Calculated properties

Crystal & Space group & System & Functional & Remark & Highest Γ-point phonon frequency [cm^-1] \\
\hline
NbWMo$_{2}$Si$_{8}$ & P4/mmm & - & HSE06 hybrid DFT & without LO-TO splitting & 446 \\
CMo$_{2}$ & P$\bar{3}$m1 & -0.75% biaxial strain parallel to (10$\bar{1}$0) & DFT (PBEsol) & without LO-TO splitting & 637 \\
Mn$_{4}$Pt$_{3}$Ni & P4/mmm & - & DFT (PBEsol) & without LO-TO splitting & 267 \\
Ag$_{10}$InSn & C2/m & - & DFT (PBEsol) & without LO-TO splitting & 169 \\
Hf$_{2}$PdAg$_{3}$ & P4mm & - & DFT (PBEsol) & without LO-TO splitting & 173 \\
Rh$_{3}$P$_{3}$I$_{5}$Cl & P31m & - & r²SCAN+D3(BJ) & without LO-TO splitting & 474 \\
Mn$_{2}$FeAl & P4/mmm & constrained to the Mn$_{2}$FeGa lattice & r2SCAN meta-GGA & doubtful: it relaxed to a cell whose proportions differ from the given one's by over 8%; without LO-TO splitting & 339 \\
VNi2Si2 & I4/mmm & - & HSE06 hybrid DFT & without LO-TO splitting & 589 \\
Zr3Pt2LiZn3 & P-62m & - & PET-OMAD-S (machine-learned potential) & without LO-TO splitting & 445 \\
Mg$_{5}$TeSe$_{4}$ & Immm & - & r2SCAN meta-GGA & without LO-TO splitting & 296 \\
Cs2Li4AsSb & Pmm2 & - & MACE-MPA-0 (machine-learned potential) & without LO-TO splitting & 408 \\
K$_{2}$Na$_{2}$TiTe$_{4}$ & C222 & under biaxial strain of +2% in the (100) plane, other dimensions fixed & HSE06 hybrid DFT & without LO-TO splitting & 292 \\
Sr$_{2}$CuO$_{2}$Cl & R$\bar{3}$m & - & PET-OMAD-S (machine-learned potential) & without LO-TO splitting & 646 \\
Sn$_{2}$CN$_{4}$ & Aea2 & uniaxial strain ∥ [001]: +2.4%, transverse dimensions constant & r2SCAN meta-GGA & without LO-TO splitting & 2184 \\
Li$_{2}$GeSe$_{3}$ & Imm2 & - & SG4 & without LO-TO splitting & 362 \\
AlBAs$_{2}$ & P$\bar{4}$m2 & -3% biaxial strain parallel to (100) & DFT (PBEsol) & without LO-TO splitting & 636 \\
MnNi$_{3}$Ga$_{2}$ & P$\bar{3}$m1 & +1.5% biaxial strain parallel to (0001) & DFT (PBEsol) & without LO-TO splitting & 263 \\
BaW2O6 & C2/m & - & HSE06 hybrid DFT & without LO-TO splitting & 788 \\
HfZrS$_{4}$ & P2/m & -2% axial strain in the [010] direction & r²SCAN+D3(BJ) & without LO-TO splitting & 352 \\
InAl4N5 & R-3m & - & DFT (PBEsol) & without LO-TO splitting & 789 \\
Ta$_{2}$NiIrPt$_{2}$Zn$_{2}$ & C222 & -1.6% biaxial strain parallel to (001) & r2SCAN meta-GGA & without LO-TO splitting & 238 \\
Cd$_{3}$Zn$_{3}$S$_{2}$Se$_{4}$ & P3m1 & +0.8% axial strain in the [1$\bar{1}$00] direction & HSE06 hybrid DFT & without LO-TO splitting & 319 \\
CaF2-type iron disilicide & - & +0.5% biaxial strain parallel to (111) & DFT (PBEsol) & without LO-TO splitting & 325 \\
Nb$_{3}$W & Pm$\bar{3}$n & +3.38% [001]/[110] shear strain & r2SCAN meta-GGA & without LO-TO splitting & 255 \\